formula, space group, case, theory, E_vac − EF [eV]
NiAs-type PtBi(101̄0) surface, P6₃/mmc, -, r2SCAN, 4.16
TiV2Ru2, I4/mmm, (103) surface, r2SCAN, 4.07